Relaxed structures from a DFT study of Ru substituting for Al at the coincidence interface of NiAl(110) with O-terminated α-quartz SiO2(0001)

They can include metastable forms and reference structures, such as a clean host or a free molecule. Learned potentials proposed many of the starting structures, and made any amorphous part.

A periodic cell (Al91Ni92O96RuSi40), relaxed in r2SCAN with the first 54 atoms held:
320
Lattice="8.5906 0 0 0 20.2483 0 -0.2055 -1.1179 22.9978" pbc="T T T"
Al 0.323 1.729 0.011
Al 5.979 9.548 0.025
Al 0.394 13.598 -0.001
Ni 4.376 11.595 0.145
Ni 4.623 15.631 0.084
Ni 7.573 15.771 0.084
Al 6.074 5.73 0.183
Ni 1.766 19.882 0.2
Ni 4.412 19.917 0.238
Ni 7.407 20.069 0.189
Ni 7.306 3.6 0.286
Ni 2.131 4.267 0.263
Ni 1.568 7.398 0.301
Ni 7.726 11.599 0.334
Ni 4.506 3.777 0.377
Ni 7.671 7.635 0.387
Ni 3.167 9.546 0.438
Ni 1.755 11.624 0.533
O 2.204 10.683 20.132
Si 1.721 12.199 20.113
Si 6.151 -0.818 20.418
Si 1.805 7.101 20.401
Si 5.924 9.851 20.381
Si 6.051 14.707 20.443
Si 1.688 17.089 20.406
Si 5.831 4.633 20.533
Si 1.35 2.234 20.606
O 5.475 0.411 21.19
O 1.165 8.38 21.202
O 6.087 8.532 21.294
O 2.344 15.921 21.348
O 1.01 3.581 21.419
O 5.422 11.062 21.354
O 6.557 13.489 21.383
O 5.229 15.69 21.448
O 6.41 18.176 21.432
O 2.326 6.003 21.451
Al 2.36 9.73 21.535
O 0.728 17.831 21.503
O 6.87 3.853 21.569
O 1.46 12.817 21.64
O 1.416 0.973 21.668
O 4.889 5.296 21.715
Al -0.101 4.444 22.546
Al 3.287 5 22.596
Al 5.874 12.322 22.563
Al 5.809 16.915 22.613
Al 5.644 0.659 22.918
Al 0.334 8.46 22.94
Al 3.006 16.685 22.894
Al 0.069 16.781 22.876
Al 2.833 0.674 22.972
Al 2.891 12.56 22.989
Ni 1.487 14.754 22.977
Ni 4.698 13.739 1.822
Ni 4.656 17.797 1.84
Ni 7.373 17.817 1.772
Ni 7.422 13.744 1.916
Al 3.172 15.753 1.944
Ni 1.733 17.778 1.907
Ni 7.414 1.658 1.995
Al 0.358 3.666 2.029
Al 0.324 15.745 1.972
Al 6.054 15.769 1.981
Al 0.265 19.828 2.044
Ni 1.72 1.568 2.053
Ni 4.562 1.618 2.058
Ni 4.491 5.681 2.066
Ni 7.549 5.662 2.071
Al 3.192 7.743 2.062
Al 6.003 7.658 2.086
Ni 7.477 9.671 2.057
Al 6.044 11.718 2.066
Ni 1.753 13.715 2.096
Al 3.121 19.821 2.121
Al 5.999 19.869 2.057
Al 3.112 3.607 2.249
Al 5.998 3.675 2.2
Ni 1.759 5.708 2.189
Ni 4.717 9.716 2.192
Al 3.266 11.701 2.249
Al 0.367 7.71 2.269
Ni 1.687 9.731 2.313
Al 0.28 11.73 2.317
Al 0.269 17.788 3.926
Al 3.171 17.788 3.947
Al 6.026 13.771 4.046
Ni 1.746 15.76 3.961
Ni 4.612 15.796 3.988
Ni 7.451 15.777 4.004
Al 6.031 17.807 3.969
Al 0.263 1.615 4.06
Al 3.144 1.601 4.112
Al 6.022 1.614 4.087
Ni 7.48 3.639 4.11
Al 0.303 5.665 4.148
Al 6.025 5.657 4.113
Ni 4.605 7.669 4.094
Ni 7.431 7.665 4.114
Al 0.287 13.771 4.111
Al 3.215 13.767 4.08
Ni 1.678 19.831 4.073
Ni 4.595 19.82 4.062
Ni 7.446 19.83 4.06
Ni 1.674 3.638 4.174
Ni 4.587 3.637 4.165
Al 3.159 5.667 4.17
Ni 1.79 7.702 4.173
Al 0.279 9.721 4.215
Al 3.207 9.717 4.2
Al 6.061 9.708 4.163
Ni 1.769 11.739 4.235
Ni 4.66 11.733 4.213
Ni 7.415 11.764 4.216
Ni 1.715 17.826 5.913
Al 0.347 15.783 6.05
Al 3.129 15.789 6.045
Al 6.024 15.797 6.048
Ni 4.547 17.827 6.003
Ni 7.49 17.801 5.991
Ni 1.668 1.611 6.086
Ni 4.607 1.636 6.113
Ni 7.448 1.615 6.133
Al 6.021 7.684 6.148
Ni 1.759 13.75 6.148
Al 0.284 19.838 6.098
Al 3.128 19.848 6.074
Al 6.016 19.844 6.081
Al 6.048 3.642 6.181
Al 0.298 3.666 6.206
Al 3.11 3.656 6.165
Ni 1.699 5.711 6.177
Ni 4.607 5.655 6.172
Ni 7.47 5.677 6.159
Al 0.293 7.715 6.158
Al 3.19 7.705 6.16
Ni 4.627 9.725 6.222
Ni 7.454 9.727 6.18
Ni 1.735 9.751 6.214
Al 0.287 11.762 6.239
Al 3.199 11.755 6.215
Al 6.045 11.777 6.241
Ni 4.608 13.784 6.152
Ni 7.453 13.787 6.173
Al 6.023 17.816 7.94
Al 3.09 1.625 8.016
Ni 4.481 15.847 8.036
Ni 7.574 15.807 8.028
Al 0.329 17.824 7.986
Al 3.082 17.839 7.993
Ni 7.466 -0.392 8.109
Al 0.313 1.619 8.114
Ni 4.48 3.642 8.138
Al 6.072 5.62 8.15
Al 3.126 5.695 8.14
Ni 1.762 7.74 8.126
Ni 7.43 7.724 8.133
Ni 4.523 19.847 8.067
Ni 1.713 -0.389 8.221
Al 5.997 1.622 8.164
Ni 7.573 3.654 8.241
Al 0.274 5.732 8.237
Ni 4.59 7.706 8.17
Al 0.278 9.748 8.198
Al 3.175 9.732 8.19
Al 6.062 9.747 8.173
Al 0.358 13.783 8.159
Al 3.208 13.782 8.2
Al 5.953 13.876 8.24
Ni 1.788 11.784 8.257
Ni 4.622 11.751 8.262
Ni 7.391 11.826 8.348
Ni 1.768 15.767 8.305
Ni 1.719 3.677 8.366
Ni 6.052 15.882 9.846
Ni 4.611 17.876 9.78
Ni 7.387 17.909 9.814
Ni 4.363 1.585 9.917
Ni 4.621 5.798 9.945
Ni 1.776 1.61 10.011
Ni 7.511 1.695 9.966
Ni 1.758 5.685 10.044
Ni 4.659 9.701 10.023
Ni 7.487 13.868 9.951
Ni 1.66 17.876 9.974
Ni 5.942 -0.332 10.124
Ni 0.315 7.691 10.059
Ni 7.446 9.67 10.097
Ni 1.706 9.776 10.051
Ni 1.796 13.714 10.12
Ru 5.941 3.61 10.171
Ni 7.38 5.704 10.153
Al 6.078 7.739 10.23
Al 3.245 11.677 10.341
Al 0.298 11.817 10.323
Al 0.211 15.953 10.311
Al 0.083 -0.333 10.387
Al 3.083 7.745 10.396
Al 3.307 15.912 10.376
Al 3.323 3.741 10.545
Al 3.275 -0.481 10.561
Al 0.293 3.622 10.622
Al 6.035 11.8 10.555
O 4.561 12.396 11.612
O 3.15 14.591 11.64
O 7.628 11.32 11.685
Al 5.958 17.444 11.7
Al 5.759 1.585 11.852
O 0.165 15.366 11.997
Al 5.39 5.233 12.234
Al 0.934 8.025 12.223
Al 1.322 18.397 12.205
O 0.25 -0.415 12.342
O 0.663 4.186 12.303
O 3.521 4.178 12.326
O 7.155 5.698 12.306
O 2.754 7.971 12.276
O 2.888 19.247 12.545
Si 3.938 13.558 12.64
O 4.499 17.174 12.641
O 7.149 1.58 12.874
O 4.967 6.768 12.949
O 4.479 1.766 13.043
O 7.146 17.319 12.956
O 0.449 9.43 13.087
Si 8.395 5.199 13.183
Si 8.149 10.741 13.165
Si 8.184 16.161 13.248
Si 8.276 0.66 13.468
Si 3.995 3.185 13.517
Si 3.867 7.759 13.467
O 5.128 14.311 13.465
Si 3.994 18.445 13.452
O 0.691 6.604 13.692
O 2.956 12.752 13.688
O 0.941 17.239 13.687
O 0.417 11.969 13.799
O 5.227 19.419 13.808
O 5.317 4.176 13.929
O 4.482 9.189 13.927
O 0.884 1.618 13.976
O 6.813 10.43 13.994
O 7.582 15.127 14.349
O 7.818 4.601 14.592
O 7.669 -0.213 14.709
O 3.072 7.115 14.727
Si 1.769 12.185 14.669
O 2.999 3.034 14.773
Si 6.082 14.596 14.764
O 3.243 17.915 14.793
Si 5.719 9.643 14.863
Si 6.149 -0.594 15.12
Si 1.539 6.915 15.147
Si 1.776 17.373 15.144
Si 1.785 2.058 15.228
Si 6.337 4.408 15.213
O 2.053 10.772 15.435
O 6.194 13.194 15.548
O 6.329 8.327 15.592
O 5.459 15.724 15.75
O 1.687 15.893 15.692
O 1.031 8.294 15.817
O 1.51 13.283 15.824
O 2.266 0.667 15.884
O 5.465 0.601 15.956
O 5.856 5.729 15.991
O 5.243 10.709 15.97
O 6.142 18.302 15.977
O 6.236 3.122 16.148
O 1.45 5.635 16.106
O 1.125 18.463 16.119
O 1.006 2.959 16.329
Si 1.582 9.665 16.538
Si 5.714 12.1 16.639
Si 6.076 7.173 16.694
Si 1.58 14.629 16.691
Si 5.767 16.953 16.765
Si 1.713 -0.467 16.885
Si 5.684 1.833 16.955
Si 1.26 4.359 17.095
O 2.866 9.279 17.429
O 4.405 12.599 17.431
O 0.39 10.23 17.478
O 4.265 2.203 17.64
O 7.403 7.063 17.619
O 4.78 7.499 17.591
O 6.948 11.884 17.639
O 0.231 14.739 17.574
O 2.912 14.711 17.595
O 0.482 0.111 17.726
O 7.073 16.672 17.675
O 4.421 17.158 17.653
O 2.987 19.379 17.768
O -0.099 4.641 17.935
O 2.589 4.224 18.041
O 6.767 1.427 18.062
Si 3.876 8.541 18.44
Si 3.853 13.716 18.444
Si 8.066 11.111 18.495
Si 8.163 15.865 18.537
Si 3.887 18.354 18.616
Si 7.959 5.981 18.68
Si 8.043 0.761 18.768
Si 3.608 3.165 18.752
O 0.819 16.742 19.085
O 4.818 9.6 19.205
O 0.374 12.261 19.222
O 5.118 14.407 19.156
O 5.219 19.054 19.157
O 0.648 6.56 19.441
O 0.177 1.967 19.55
O 4.849 3.875 19.518
O 3.044 7.685 19.542
O 7.33 10.205 19.617
O 2.917 13.115 19.589
O 6.743 5.641 19.686
O 7.593 -0.391 19.796
O 2.769 2.314 19.837
O 7.43 15.308 19.852
O 2.977 17.9 19.864

A periodic cell (Al91Ni92O96RuSi40), relaxed in r2SCAN with the first 54 atoms held:
320
Lattice="8.5906 0 0 0 20.2483 0 -0.2055 -1.1179 22.9978" pbc="T T T"
Al 0.323 1.729 0.011
Al 5.979 9.548 0.025
Al 0.394 13.598 -0.001
Ni 4.376 11.595 0.145
Ni 4.623 15.631 0.084
Ni 7.573 15.771 0.084
Al 6.074 5.73 0.183
Ni 1.766 19.882 0.2
Ni 4.412 19.917 0.238
Ni 7.407 20.069 0.189
Ni 7.306 3.6 0.286
Ni 2.131 4.267 0.263
Ni 1.568 7.398 0.301
Ni 7.726 11.599 0.334
Ni 4.506 3.777 0.377
Ni 7.671 7.635 0.387
Ni 3.167 9.546 0.438
Ni 1.755 11.624 0.533
O 2.204 10.683 20.132
Si 1.721 12.199 20.113
Si 6.151 -0.818 20.418
Si 1.805 7.101 20.401
Si 5.924 9.851 20.381
Si 6.051 14.707 20.443
Si 1.688 17.089 20.406
Si 5.831 4.633 20.533
Si 1.35 2.234 20.606
O 5.475 0.411 21.19
O 1.165 8.38 21.202
O 6.087 8.532 21.294
O 2.344 15.921 21.348
O 1.01 3.581 21.419
O 5.422 11.062 21.354
O 6.557 13.489 21.383
O 5.229 15.69 21.448
O 6.41 18.176 21.432
O 2.326 6.003 21.451
Al 2.36 9.73 21.535
O 0.728 17.831 21.503
O 6.87 3.853 21.569
O 1.46 12.817 21.64
O 1.416 0.973 21.668
O 4.889 5.296 21.715
Al -0.101 4.444 22.546
Al 3.287 5 22.596
Al 5.874 12.322 22.563
Al 5.809 16.915 22.613
Al 5.644 0.659 22.918
Al 0.334 8.46 22.94
Al 3.006 16.685 22.894
Al 0.069 16.781 22.876
Al 2.833 0.674 22.972
Al 2.891 12.56 22.989
Ni 1.487 14.754 22.977
Ni 7.365 17.812 1.747
Ni 4.699 13.731 1.824
Ni 4.662 17.788 1.828
Ni 7.427 13.735 1.925
Al 3.17 15.739 1.936
Ni 1.74 17.767 1.888
Ni 7.424 1.647 2.014
Al 0.362 3.654 2.036
Al 0.328 15.73 1.962
Al 6.062 15.755 1.97
Al 0.266 19.823 2.046
Ni 1.716 1.554 2.072
Ni 4.57 1.608 2.082
Ni 4.498 5.672 2.067
Ni 7.555 5.652 2.069
Al 6.008 7.649 2.085
Al 3.199 7.734 2.056
Ni 7.48 9.663 2.061
Al 6.046 11.707 2.072
Ni 1.754 13.706 2.104
Al 3.121 19.82 2.124
Al 6.005 19.864 2.064
Al 6.003 3.659 2.206
Ni 1.768 5.7 2.185
Ni 4.722 9.706 2.194
Al 3.116 3.591 2.252
Al 0.372 7.698 2.267
Ni 1.691 9.722 2.314
Al 0.283 11.717 2.32
Al 3.27 11.685 2.252
Al 0.253 17.767 3.876
Al 3.207 17.768 3.901
Al 6.026 17.789 3.93
Ni 1.742 15.742 3.957
Ni 7.46 15.74 3.998
Ni 4.625 15.755 3.96
Al 0.281 1.586 4.105
Al 3.138 1.579 4.141
Al 6.039 1.596 4.12
Ni 7.498 3.613 4.122
Al 0.318 5.643 4.146
Al 6.035 5.632 4.111
Ni 4.61 7.65 4.083
Ni 7.441 7.646 4.107
Al 3.217 13.74 4.078
Al 6.032 13.739 4.051
Al 0.295 13.756 4.121
Ni 1.672 19.815 4.084
Ni 4.602 19.816 4.068
Ni 7.468 19.821 4.085
Ni 1.681 3.609 4.184
Ni 4.591 3.607 4.174
Al 3.166 5.64 4.169
Ni 1.801 7.678 4.169
Al 0.289 9.696 4.22
Al 3.212 9.693 4.203
Al 6.068 9.688 4.166
Ni 1.772 11.717 4.243
Ni 4.66 11.707 4.226
Ni 7.428 11.744 4.227
Ni 1.752 17.775 5.748
Ni 7.421 17.743 5.875
Al 6.024 15.745 6.037
Al 3.135 15.753 6.024
Ni 4.565 17.798 5.982
Ni 4.601 1.608 6.144
Ni 7.49 5.646 6.142
Al 6.033 7.649 6.133
Ni 1.756 13.722 6.142
Al 0.371 15.807 6.122
Al 3.123 19.823 6.088
Al 6.035 19.814 6.089
Ni 1.671 1.577 6.181
Ni 7.501 1.566 6.187
Al 0.301 3.624 6.223
Al 3.12 3.611 6.172
Al 6.076 3.597 6.184
Ni 4.615 5.601 6.156
Ni 1.713 5.664 6.184
Al 0.311 7.678 6.16
Al 3.201 7.662 6.157
Ni 1.746 9.711 6.225
Ni 4.636 9.686 6.223
Ni 7.465 9.691 6.183
Al 3.201 11.716 6.226
Al 6.054 11.741 6.25
Ni 4.601 13.742 6.153
Ni 7.479 13.751 6.171
Al 0.315 19.736 6.215
Al 0.298 11.721 6.252
Ru 0.372 17.794 7.926
Al 2.983 17.793 7.899
Al 6.062 17.758 7.912
Ni 7.543 15.713 8.049
Ni 4.478 15.808 8.012
Al 3.155 1.595 8.11
Ni 4.543 3.602 8.147
Al 3.164 5.643 8.145
Al 6.087 5.625 8.113
Ni 1.79 7.686 8.134
Ni 7.441 7.677 8.128
Ni 4.543 19.778 8.055
Al 6.033 1.547 8.166
Al 0.283 5.692 8.232
Ni 4.611 7.657 8.155
Al 0.288 9.695 8.207
Al 3.195 9.68 8.198
Al 6.072 9.701 8.175
Al 0.37 13.726 8.178
Al 3.216 13.726 8.21
Al 5.952 13.825 8.238
Ni 7.417 19.837 8.19
Al 0.29 1.582 8.268
Ni 1.724 3.639 8.303
Ni 7.555 3.61 8.287
Ni 1.8 11.721 8.274
Ni 4.629 11.708 8.273
Ni 1.779 -0.348 8.375
Ni 7.399 11.773 8.36
Ni 1.809 15.664 8.399
Ni 4.529 17.761 9.701
Ni 7.403 17.838 9.778
Ni 6.035 15.84 9.85
Ni 4.558 1.6 10.014
Ni 1.782 5.665 10.03
Ni 4.667 5.705 9.967
Ni 4.681 9.648 10.029
Ni 7.474 13.808 9.958
Ni 1.725 17.809 9.98
Ni 1.861 1.635 10.081
Al 5.968 3.613 10.083
Ni 7.397 5.605 10.15
Ni 0.323 7.638 10.062
Ni 7.448 9.607 10.099
Ni 1.722 9.704 10.059
Ni 1.81 13.627 10.138
Ni 7.375 1.653 10.177
Al 6.085 7.667 10.226
Ni 5.891 19.729 10.186
Al 0.136 -0.414 10.318
Al 0.304 11.75 10.335
Al 0.218 15.904 10.279
Al 3.148 7.679 10.422
Al 3.259 11.611 10.364
Al 3.298 15.831 10.407
Al 3.318 -0.498 10.461
Al 3.253 3.69 10.516
Al 0.406 3.6 10.623
Al 6.044 11.732 10.578
O 4.576 12.343 11.64
O 7.638 11.303 11.708
O 3.152 14.531 11.675
Al 5.986 17.517 11.653
O 0.178 15.367 11.981
Al 5.535 0.896 12.093
Al 0.943 8.04 12.21
Al 1.416 18.363 12.18
O 0.333 -0.445 12.284
O 0.65 4.196 12.325
O 3.65 4.154 12.287
Al 5.266 5.402 12.293
O 7.074 5.595 12.306
O 2.771 7.961 12.296
O 7.142 1.432 12.582
O 2.926 19.25 12.578
Si 3.955 13.507 12.665
O 4.591 17.187 12.681
O 7.21 17.379 12.895
O 0.476 9.435 13.105
O 4.5 1.739 13.198
Si 8.353 5.198 13.189
O 4.992 6.857 13.168
Si 8.159 10.736 13.188
Si 8.204 16.192 13.216
Si 8.301 0.646 13.349
Si 4.027 3.192 13.543
Si 3.83 7.843 13.546
O 5.142 14.28 13.477
Si 4.03 18.445 13.455
O 0.632 6.618 13.695
O 2.975 12.714 13.722
O 0.995 17.236 13.671
O 5.253 19.518 13.74
O 0.415 11.971 13.826
O 0.814 1.682 13.909
O 5.302 4.204 13.972
O 4.427 9.283 13.99
O 6.821 10.412 14.009
O 7.58 15.179 14.328
O 7.665 -0.154 14.628
O 7.803 4.607 14.613
O 2.927 3.094 14.716
Si 1.77 12.182 14.696
O 2.989 7.205 14.774
Si 6.104 14.6 14.758
O 3.299 17.93 14.812
Si 5.713 9.668 14.895
Si 6.179 -0.577 15.096
Si 1.816 17.386 15.131
Si 1.728 2.098 15.171
Si 6.33 4.416 15.246
Si 1.46 6.948 15.163
O 2.038 10.771 15.467
O 6.259 13.204 15.55
O 6.295 8.327 15.601
O 1.721 15.912 15.693
O 2.216 0.701 15.818
O 1.521 13.3 15.836
O 5.463 15.707 15.761
O 0.938 8.314 15.852
O 6.157 18.272 15.861
O 5.49 0.572 15.984
O 5.284 10.735 16.017
O 6.237 3.099 16.142
O 1.412 5.655 16.109
O 5.855 5.719 16.05
O 1.143 18.487 16.081
O 0.964 2.979 16.298
Si 1.541 9.671 16.562
Si 6.063 7.183 16.716
Si 5.73 12.145 16.654
Si 1.573 14.654 16.694
Si 5.766 16.968 16.736
Si 1.704 -0.433 16.851
Si 5.682 1.827 16.97
Si 1.234 4.367 17.084
O 2.825 9.267 17.448
O 4.394 12.67 17.381
O 0.355 10.268 17.487
O 0.199 14.78 17.536
O 4.256 2.203 17.632
O 7.393 7.086 17.639
O 4.761 7.506 17.601
O 2.875 14.748 17.64
O 4.413 17.222 17.596
O 2.978 -0.812 17.75
O 0.457 0.123 17.688
O 6.921 11.947 17.706
O 7.058 16.729 17.678
O -0.12 4.646 17.936
O 2.571 4.213 18.017
O 6.754 1.437 18.088
Si 3.861 8.551 18.449
Si 3.841 13.74 18.445
Si 8.049 11.142 18.518
Si 8.145 15.892 18.526
Si 3.873 18.39 18.592
Si 3.6 3.172 18.744
Si 7.953 5.991 18.686
Si 8.041 0.759 18.765
O 0.807 16.749 19.088
O 4.816 9.61 19.202
O 0.371 12.284 19.236
O 5.109 14.421 19.159
O 5.208 19.069 19.155
O 0.655 6.56 19.432
O 0.186 1.959 19.542
O 4.844 3.889 19.505
O 3.051 7.691 19.561
O 7.332 10.213 19.63
O 2.929 13.097 19.584
O 6.743 5.648 19.695
O 7.593 -0.401 19.785
O 2.769 2.322 19.834
O 7.419 15.313 19.834
O 2.964 17.903 19.829

A periodic cell (Al91Ni92O96RuSi40), relaxed in r2SCAN with the first 54 atoms held:
320
Lattice="8.5906 0 0 0 20.2483 0 -0.2055 -1.1179 22.9978" pbc="T T T"
Al 0.323 1.729 0.011
Al 5.979 9.548 0.025
Al 0.394 13.598 -0.001
Ni 4.376 11.595 0.145
Ni 4.623 15.631 0.084
Ni 7.573 15.771 0.084
Al 6.074 5.73 0.183
Ni 1.766 19.882 0.2
Ni 4.412 19.917 0.238
Ni 7.407 20.069 0.189
Ni 7.306 3.6 0.286
Ni 2.131 4.267 0.263
Ni 1.568 7.398 0.301
Ni 7.726 11.599 0.334
Ni 4.506 3.777 0.377
Ni 7.671 7.635 0.387
Ni 3.167 9.546 0.438
Ni 1.755 11.624 0.533
O 2.204 10.683 20.132
Si 1.721 12.199 20.113
Si 6.151 -0.818 20.418
Si 1.805 7.101 20.401
Si 5.924 9.851 20.381
Si 6.051 14.707 20.443
Si 1.688 17.089 20.406
Si 5.831 4.633 20.533
Si 1.35 2.234 20.606
O 5.475 0.411 21.19
O 1.165 8.38 21.202
O 6.087 8.532 21.294
O 2.344 15.921 21.348
O 1.01 3.581 21.419
O 5.422 11.062 21.354
O 6.557 13.489 21.383
O 5.229 15.69 21.448
O 6.41 18.176 21.432
O 2.326 6.003 21.451
Al 2.36 9.73 21.535
O 0.728 17.831 21.503
O 6.87 3.853 21.569
O 1.46 12.817 21.64
O 1.416 0.973 21.668
O 4.889 5.296 21.715
Al -0.101 4.444 22.546
Al 3.287 5 22.596
Al 5.874 12.322 22.563
Al 5.809 16.915 22.613
Al 5.644 0.659 22.918
Al 0.334 8.46 22.94
Al 3.006 16.685 22.894
Al 0.069 16.781 22.876
Al 2.833 0.674 22.972
Al 2.891 12.56 22.989
Ni 1.487 14.754 22.977
Ni 4.697 13.737 1.832
Ni 4.669 17.792 1.816
Ni 7.375 17.818 1.769
Ni 7.423 13.74 1.919
Al 3.177 15.747 1.943
Ni 1.737 17.768 1.888
Ni 7.421 1.654 2.002
Al 0.364 3.66 2.03
Al 0.331 15.732 1.968
Al 6.056 15.762 1.977
Al 0.274 19.829 2.035
Ni 1.723 1.558 2.061
Ni 4.565 1.612 2.074
Ni 4.497 5.677 2.067
Ni 7.555 5.658 2.067
Al 3.198 7.74 2.058
Al 6.008 7.654 2.085
Ni 7.48 9.667 2.056
Al 6.047 11.714 2.073
Ni 1.762 13.711 2.107
Al 3.125 19.818 2.115
Al 5.997 19.87 2.055
Al 3.115 3.598 2.248
Al 6.001 3.668 2.202
Ni 1.766 5.707 2.182
Ni 4.722 9.713 2.191
Al 0.372 7.708 2.266
Ni 1.692 9.731 2.315
Al 0.282 11.724 2.32
Al 3.27 11.695 2.252
Al 0.255 17.774 3.879
Al 3.198 17.778 3.914
Al 6.045 17.799 3.936
Ni 1.759 15.751 3.967
Ni 4.62 15.777 3.996
Ni 7.454 15.752 3.996
Ni 7.463 19.83 4.038
Al 0.286 1.605 4.075
Al 3.136 1.582 4.134
Al 6.034 1.611 4.098
Ni 7.499 3.631 4.106
Al 6.033 5.645 4.108
Al 0.318 5.658 4.143
Ni 4.611 7.663 4.083
Ni 7.441 7.658 4.108
Al 0.296 13.758 4.115
Al 3.222 13.765 4.091
Al 6.032 13.756 4.057
Ni 1.697 19.821 4.067
Ni 4.586 19.826 4.063
Ni 1.686 3.624 4.175
Ni 4.582 3.615 4.167
Al 3.163 5.659 4.164
Ni 1.796 7.696 4.169
Al 0.286 9.714 4.219
Al 3.215 9.707 4.202
Al 6.067 9.703 4.163
Ni 1.778 11.73 4.242
Ni 4.66 11.727 4.225
Ni 7.424 11.757 4.229
Ni 1.676 17.801 5.771
Ni 4.649 17.814 5.916
Al 0.361 15.76 6.047
Ni 7.501 17.774 5.963
Al 6.058 19.838 6.04
Ni 4.584 1.622 6.116
Ni 7.496 1.616 6.141
Ni 7.489 5.665 6.142
Al 6.033 7.674 6.132
Ni 1.784 13.744 6.139
Al 3.122 15.847 6.121
Al 6.037 15.768 6.056
Al 0.298 19.83 6.094
Al 3.111 19.767 6.149
Ni 1.688 1.603 6.157
Al 3.12 3.638 6.163
Al 6.061 3.629 6.161
Al 0.309 3.654 6.204
Ni 4.607 5.633 6.152
Ni 1.715 5.694 6.179
Al 0.307 7.703 6.16
Al 3.199 7.689 6.155
Ni 1.746 9.736 6.222
Ni 4.637 9.708 6.223
Ni 7.461 9.722 6.184
Al 0.303 11.748 6.249
Al 3.206 11.737 6.227
Ni 4.594 13.778 6.161
Ni 7.47 13.771 6.185
Al 6.048 11.77 6.252
Al 0.44 17.792 7.925
Al 6.025 17.783 7.917
Ni 7.607 15.806 8.031
Ru 3.054 17.844 7.955
Ni 4.659 19.854 8.01
Al 3.142 1.602 8.092
Al 6.053 1.587 8.102
Ni 4.54 3.637 8.127
Al 3.158 5.672 8.143
Al 6.081 5.662 8.107
Ni 1.789 7.715 8.132
Ni 7.437 7.711 8.129
Ni 4.5 15.785 8.088
Ni 7.473 19.823 8.098
Al 0.27 1.639 8.223
Ni 7.541 3.656 8.244
Al 0.282 5.723 8.225
Ni 4.606 7.686 8.156
Al 0.288 9.721 8.207
Al 3.191 9.707 8.196
Al 6.071 9.73 8.178
Al 3.215 13.741 8.221
Al 0.373 13.758 8.172
Al 5.976 13.855 8.249
Ni 1.611 -0.318 8.275
Ni 1.724 3.667 8.295
Ni 1.796 11.747 8.273
Ni 4.634 11.726 8.279
Ni 7.406 11.807 8.356
Ni 1.782 15.692 8.449
Ni 4.627 17.797 9.741
Ni 7.468 17.867 9.753
Ni 6.101 15.867 9.861
Ni 4.593 1.648 9.952
Ni 1.815 1.654 10.047
Ni 1.769 5.684 10.028
Ni 4.663 5.736 9.963
Ni 4.671 9.67 10.03
Ni 7.493 13.835 9.972
Ni 1.645 17.878 10.002
Al 3.292 -0.447 10.11
Ni 7.34 1.69 10.1
Al 5.972 3.656 10.062
Ni 7.402 5.633 10.143
Ni 0.32 7.659 10.059
Ni 7.446 9.634 10.1
Ni 1.725 9.725 10.058
Ni 1.8 13.646 10.145
Ni 5.943 -0.464 10.163
Al 6.084 7.692 10.228
Al 0.301 11.765 10.335
Al 0.219 15.926 10.343
Al 0.067 -0.342 10.376
Al 3.137 7.7 10.425
Al 3.252 11.636 10.368
Al 3.311 15.882 10.405
Al 3.244 3.708 10.487
Al 0.38 3.62 10.614
Al 6.036 11.765 10.572
O 4.565 12.37 11.637
O 7.624 11.297 11.699
O 3.147 14.566 11.662
Al 5.998 17.602 11.675
Al 5.534 0.951 12.044
O 0.132 15.321 12.01
Al 0.931 8.016 12.216
Al 1.316 18.411 12.244
O 0.231 -0.393 12.306
O 0.637 4.186 12.323
O 3.633 4.15 12.264
Al 5.253 5.381 12.29
O 7.061 5.585 12.305
O 2.757 7.951 12.3
O 4.523 17.206 12.564
O 7.049 1.486 12.742
Si 3.929 13.529 12.661
O 7.174 17.345 12.927
O 2.743 19.171 12.887
O 4.388 1.698 13.113
O 0.455 9.419 13.092
Si 8.337 5.182 13.191
O 4.972 6.829 13.172
Si 8.139 10.721 13.18
Si 8.175 16.157 13.25
Si 8.225 0.662 13.425
Si 3.992 3.163 13.511
O 5.104 14.294 13.491
Si 3.957 18.348 13.52
Si 3.816 7.82 13.551
O 0.617 6.603 13.7
O 2.939 12.727 13.703
O 0.945 17.179 13.697
O 0.395 11.951 13.824
O 5.19 19.405 13.808
O 5.291 4.15 13.946
O 0.767 1.67 13.972
O 4.414 9.258 13.993
O 6.8 10.392 13.999
O 7.548 15.14 14.351
O 7.784 4.591 14.611
O 7.622 -0.206 14.672
O 2.909 3.093 14.7
Si 1.752 12.167 14.687
O 2.974 7.182 14.777
Si 6.073 14.572 14.777
Si 5.706 9.636 14.892
O 3.358 17.637 14.868
Si 6.13 -0.628 15.13
Si 1.802 17.318 15.141
Si 1.724 2.094 15.192
Si 6.306 4.382 15.23
Si 1.444 6.935 15.169
O 2.038 10.753 15.449
O 6.215 13.156 15.535
O 6.292 8.287 15.58
O 0.931 8.307 15.85
O 1.496 13.265 15.844
O 5.452 15.664 15.802
O 1.561 15.887 15.766
O 2.251 0.721 15.851
O 6.139 18.249 15.946
O 5.445 0.552 15.985
O 5.821 5.687 16.032
O 5.286 10.685 16.034
O 1.187 18.511 16.017
O 6.224 3.073 16.136
O 1.391 5.65 16.125
O 0.969 2.975 16.323
Si 1.546 9.661 16.555
Si 6.052 7.148 16.7
Si 5.722 12.104 16.66
Si 1.543 14.601 16.728
Si 1.738 -0.446 16.84
Si 5.766 16.919 16.778
Si 5.68 1.798 16.967
Si 1.237 4.361 17.105
O 2.832 9.254 17.437
O 4.396 12.618 17.41
O 0.37 10.26 17.491
O 7.388 7.046 17.614
O 4.765 7.493 17.599
O 0.208 14.676 17.637
O 2.893 14.713 17.605
O 0.5 0.081 17.712
O 4.268 2.186 17.654
O 6.933 11.929 17.692
O 7.091 16.664 17.67
O 4.438 17.148 17.681
O 3.016 19.385 17.716
O 2.585 4.215 18.023
O -0.11 4.627 17.971
O 6.783 1.402 18.054
Si 3.866 8.542 18.445
Si 3.849 13.722 18.442
Si 8.055 11.13 18.516
Si 8.162 15.852 18.551
Si 3.886 18.364 18.607
Si 3.608 3.167 18.75
Si 7.953 5.983 18.689
Si 8.063 0.737 18.758
O 0.825 16.729 19.084
O 4.817 9.603 19.201
O 0.366 12.272 19.245
O 5.121 14.406 19.153
O 5.212 19.069 19.157
O 0.65 6.574 19.429
O 0.193 1.948 19.537
O 4.852 3.886 19.506
O 3.051 7.688 19.559
O 7.332 10.204 19.628
O 2.923 13.108 19.587
O 6.743 5.656 19.704
O 7.597 -0.405 19.792
O 2.773 2.326 19.845
O 2.957 17.924 19.848
O 7.424 15.333 19.876
